Simulation summary

formula, case, functional, remark, result
O(ads) on the Si-terminated (10-12) face of TaSi2, "least strongly bound atom of the O adlayer (4.9 nm⁻², 5 per cell), lowest-energy site, other adatoms remaining on the surface", rev-vdW-DF2, -, O height above the topmost atoms of the clean surface -0.13 angstrom; shortest O–Si distance 1.72 angstrom; shortest O–Ta distance 2.14 angstrom; distance between O and its nearest O neighbour in the adsorbed layer 2.98 angstrom; QTAIM charge of O -1.38 e
transition state for O diffusion into Rh(111), "the most weakly bound atom of an adsorbed layer of 10.6 O atoms/nm² (6 per cell), with the others left on the surface, between its most stable site up to 2.15 Å deep and that 2.15 to 4.3 Å deep", rev-vdW-DF2, -, O height above the topmost atoms of the clean surface -1.98 angstrom; shortest O–Rh distance 1.83 angstrom; distance between O and its nearest O neighbour in the adsorbed layer 3.84 angstrom; QTAIM charge of O -0.80 e
O* on Al/Rh-terminated RhAl(110), "least strongly bound atom of the O adlayer (10.6 nm⁻², 8 per cell), lowest-energy site, other adatoms remaining on the surface", rev-vdW-DF2, "the layer reconstructs the surface, and other reconstructions may be lower", O height above the topmost atoms of the clean surface 0.93 angstrom; shortest O–Al distance 1.78 angstrom; distance between O and its nearest O neighbour in the adsorbed layer 2.87 angstrom; QTAIM charge of O -1.45 e
Mo3Si(110) slab with one O atom substituted at the Mo site 0.6 Å below its Si-terminated surface, O moves off-site on relaxation, rev-vdW-DF2, "metastable, as the impurity lies lower away from the site", O height above the topmost atoms of the clean surface -0.11 angstrom; off-center displacement of O 1.53 angstrom; shortest O–Si distance 1.72 angstrom; shortest O–Mo distance 2.06 angstrom; QTAIM charge of O -1.33 e; largest shift in a host atom's position 0.42 angstrom
substitutional O on the Ni site 4.4 Å below the Ni-terminated δ-Ni2Si(100) surface, "off-site relaxation of O, indices for a cell with b < a < c", rev-vdW-DF2, -, O height above the topmost atoms of the clean surface -4.41 angstrom; off-center displacement of O 1.45 angstrom; shortest O–Si distance 1.74 angstrom; shortest O–Ni distance 2.06 angstrom; QTAIM charge of O -1.52 e; largest shift in a host atom's position 0.31 angstrom
subsurface O interstitial at the Al-terminated Al3Ti(110) surface, "1.4 O atoms/nm², lowest-energy site within 2.15 Å below the surface", rev-vdW-DF2, -, O height above the topmost atoms of the clean surface -2.76 angstrom; shortest O–Al distance 1.89 angstrom; shortest O–Ti distance 2.00 angstrom; QTAIM charge of O -1.66 e
subsurface interstitial O under the Al/Ir-terminated IrAl(110) surface, "2.0 O atoms/nm², most stable site 2.15 to 4.3 Å deep", rev-vdW-DF2, "a whole plane shifted sideways, so it may depend on the slab's size", O height above the topmost atoms of the clean surface -3.24 angstrom; shortest O–Al distance 1.84 angstrom; shortest O–Ir distance 2.03 angstrom; QTAIM charge of O -1.40 e
O in place of one Ru atom 2.1 Å below the Al/Ru-terminated RuAl(110) surface, O relaxes off the site, rev-vdW-DF2, -, O height above the topmost atoms of the clean surface -2.20 angstrom; off-center displacement of O 1.10 angstrom; shortest O–Al distance 2.00 angstrom; shortest O–Ru distance 2.11 angstrom; QTAIM charge of O -1.57 e; largest shift in a host atom's position 0.28 angstrom
O in place of one N atom 4.8 Å below the N-terminated ε-TaN(10-11) surface, -, rev-vdW-DF2, -, O height above the topmost atoms of the clean surface -4.79 angstrom; off-center displacement of O 0.01 angstrom; shortest O–Ta distance 2.06 angstrom; QTAIM charge of O -1.31 e; largest shift in a host atom's position 0.05 angstrom
one O solute atom at a substitutional site 1.7 Å under the FM Ni(100) surface, O moves off-site on relaxation, rev-vdW-DF2, -, O height above the topmost atoms of the clean surface 0.71 angstrom; off-center displacement of O 2.40 angstrom; shortest O–Ni distance 1.90 angstrom; QTAIM charge of O -0.92 e; change in the slab's magnetic moment -0.9 μB; largest shift in a host atom's position 0.05 angstrom
one substitutional oxygen atom on the molybdenum sublattice 2.4 Å below the hexagonal MoSi2(10-11) surface terminated by silicon, O moves off-site on relaxation, rev-vdW-DF2, "metastable, as the impurity lies over 1 eV lower away from the site", O height above the topmost atoms of the clean surface -1.50 angstrom; off-center displacement of O 1.40 angstrom; shortest O–Si distance 1.79 angstrom; QTAIM charge of O -1.68 e; largest shift in a host atom's position 0.29 angstrom
"one O atom in Ru(0001) (substitutional site, top surface layer)", O moves off-site on relaxation, rev-vdW-DF2, -, O height above the topmost atoms of the clean surface 1.15 angstrom; off-center displacement of O 2.12 angstrom; shortest O–Ru distance 1.90 angstrom; QTAIM charge of O -0.79 e; largest shift in a host atom's position 0.10 angstrom
oxygen interstitial in the subsurface region of Nb(110), "O areal density 1.6 nm⁻², energetically preferred site between 2.15 and 4.3 Å deep", rev-vdW-DF2, -, O height above the topmost atoms of the clean surface -3.37 angstrom; shortest O–Nb distance 2.04 angstrom; QTAIM charge of O -1.34 e
O in place of one Si atom 3.0 Å below the Si-terminated NiSi2(111) surface, O relaxes off the site, rev-vdW-DF2, -, O height above the topmost atoms of the clean surface -3.75 angstrom; off-center displacement of O 1.12 angstrom; shortest O–Si distance 1.65 angstrom; shortest O–Ni distance 2.07 angstrom; QTAIM charge of O -1.34 e; largest shift in a host atom's position 0.16 angstrom
O substituting for one Si atom at a depth of 4.4 Å in Si-terminated C54 TiSi2(111), "unit cell with a < b < c, O leaves the site during geometry optimization", rev-vdW-DF2, the clean surface is partly reconstructed, O height above the topmost atoms of the clean surface -5.34 angstrom; off-center displacement of O 1.29 angstrom; shortest O–Si distance 1.76 angstrom; shortest O–Ti distance 1.94 angstrom; QTAIM charge of O -1.43 e; largest shift in a host atom's position 0.20 angstrom
transition state for O diffusion into Cu(100), "1.7 oxygen atoms nm⁻², on the path linking the energetically preferred shallow (≤ 2.15 Å) and deeper (2.15–4.3 Å) subsurface positions", rev-vdW-DF2, -, O height above the topmost atoms of the clean surface -2.21 angstrom; shortest O–Cu distance 1.87 angstrom; QTAIM charge of O -1.03 e
single O-for-Co substitution 0.1 Å under the mixed Co–Si termination of CoSi(100), O moves off-site on relaxation, rev-vdW-DF2, -, O height above the topmost atoms of the clean surface 0.96 angstrom; off-center displacement of O 1.80 angstrom; shortest O–Si distance 1.71 angstrom; QTAIM charge of O -1.55 e; largest shift in a host atom's position 0.35 angstrom
subsurface O interstitial in NiSi(111) (Ni/Si termination), "axes b < a < c, 1.3 O atoms/nm², most stable site 2.15 to 4.3 Å deep", rev-vdW-DF2, -, O height above the topmost atoms of the clean surface -2.81 angstrom; shortest O–Si distance 1.72 angstrom; shortest O–Ni distance 2.01 angstrom; QTAIM charge of O -1.46 e
atomic O on the Al-terminated γ-TiAl(110) surface, "indices of the four-atom cell, 1.5 O atoms/nm², most stable site", rev-vdW-DF2, -, O height above the topmost atoms of the clean surface 0.07 angstrom; shortest O–Al distance 1.96 angstrom; shortest O–Ti distance 2.06 angstrom; QTAIM charge of O -1.58 e
"substitutional O (Si site, 2.6 Å deep) in Si-terminated RhSi(011) (MnP prototype)", "off-site relaxation of O, indices for a cell with b < a < c", rev-vdW-DF2, -, O height above the topmost atoms of the clean surface -2.73 angstrom; off-center displacement of O 1.04 angstrom; shortest O–Si distance 1.80 angstrom; shortest O–Rh distance 2.12 angstrom; QTAIM charge of O -1.38 e; largest shift in a host atom's position 0.44 angstrom
O in place of one Ir atom in the top plane of the Ir(100) surface, O relaxes off the site, rev-vdW-DF2, "the real surface reconstructs, unlike this one; metastable, as the impurity lies lower away from the site", O height above the topmost atoms of the clean surface 1.05 angstrom; off-center displacement of O 2.38 angstrom; shortest O–Ir distance 2.04 angstrom; QTAIM charge of O -0.76 e; largest shift in a host atom's position 0.08 angstrom
O* on Al/Ni-terminated NiAl(110), "1.4 × 10¹⁴ O atoms/cm², lowest-energy position", rev-vdW-DF2, -, O height above the topmost atoms of the clean surface 1.00 angstrom; shortest O–Al distance 1.81 angstrom; shortest O–Ni distance 1.99 angstrom; QTAIM charge of O -1.48 e
the transition state for diffusion of O into the Pd(100) surface, "1.6 O atoms/nm², between its most stable site up to 2.15 Å deep and that 2.15 to 4.3 Å deep", rev-vdW-DF2, -, O height above the topmost atoms of the clean surface -2.36 angstrom; shortest O–Pd distance 1.94 angstrom; QTAIM charge of O -0.72 e
O in place of one Si atom in the top plane of the Si-terminated CoSi2(111) surface, O relaxes off the site, rev-vdW-DF2, -, O height above the topmost atoms of the clean surface -0.32 angstrom; off-center displacement of O 0.95 angstrom; shortest O–Si distance 1.73 angstrom; shortest O–Co distance 1.92 angstrom; QTAIM charge of O -1.26 e; largest shift in a host atom's position 0.14 angstrom
the transition state for diffusion of O into the Al/Co-terminated CoAl(110) surface, "the most weakly bound atom of an adsorbed layer of 10.3 O atoms/nm² (7 per cell), with the others left on the surface, between its most stable site on the surface and that up to 2.15 Å deep", rev-vdW-DF2, "magnetic, but relaxed without spin", O height above the topmost atoms of the clean surface 0.45 angstrom; shortest O–Co distance 1.78 angstrom; shortest O–Al distance 1.79 angstrom; distance between O and its nearest O neighbour in the adsorbed layer 2.38 angstrom; QTAIM charge of O -1.39 e